We ran r²SCAN on LaNbO6Pt (Pc) and found that its density is 7.49 g/cm3, its decomposition energy (negative if stable) is 55 meV/atom and its cohesive energy is 6.11 eV/atom.
When CuO3Sc (R3c) is calculated with r2SCAN+U, the G is 78 GPa and the Young's modulus (Y) is 204 GPa.
When GaSiTi2 (Amm2) is calculated with r²SCAN, the magnetization M is 0.00 Bohr magnetons per atom.
When AuCu2Ge (Cmmm) is calculated with r²SCAN, the volume per atom is 15.6 Å³ per atom.
We ran r2SCAN+rVV10 on HfSbSe6Ti (P-1) and found that its formation energy per atom is -0.97 eV/atom.
When HfMn4 (I4/m) is calculated with r²SCAN, the calculated band gap is 0.00 eV.
We ran r²SCAN on Ba3Ca2O5 (P-3m1) and found that its formation energy per atom is -2.83 eV/atom.
When AuInO4Zn2 (R-3m) is calculated with r²SCAN, the density is 7.95 g/cm3, the decomposition energy (negative if stable) is 11 meV/atom and the cohesive energy is 3.92 eV/atom.
When InSbSiSn (P4/nmm) is calculated with r2SCAN+rVV10, the density is 5.89 g/cm3, the decomposition energy (negative if stable) is 331 meV/atom, the cohesive energy is 3.20 eV/atom and the density of states at the Fermi level is 0.45 per eV per atom.
We ran r2SCAN+U+rVV10 on I5VY (P-3) and found that its formation energy per atom is -1.25 eV/atom.
When La2Ni5Sc3 (P4/nmm) is calculated with r²SCAN, the density is 6.34 g/cm3, the decomposition energy (negative if stable) is 95 meV/atom, the cohesive energy is 4.62 eV/atom and the density of states at the Fermi level is 0.87 per eV per atom.
We ran r2SCAN+rVV10 on In2Sb4SnZn (P-42c) and found that its calculated band gap is 0.00 eV.